DFT results

MgAgAu2 (space group I4/mmm, No. 139) by PBEsol + SOC -> ωp (E ∥ a) 8.1 eV, c-axis plasma frequency 8.1 eV